Computed values

compound, space group, measured, functional, calculated energy band gap [eV]
Na4CoGa3O8, R-3m, -, HSE06 hybrid DFT, 4.32
orthorhombic barium disilicide, -, band gap 1.3 eV, HSE06 hybrid DFT, 1.25
Cu₂ZnSnTe₂Se₂, C2, -, HSE06 hybrid DFT, 0.60
KYZr₂Te₆, P-31m, -, HSE06 hybrid DFT, 0.81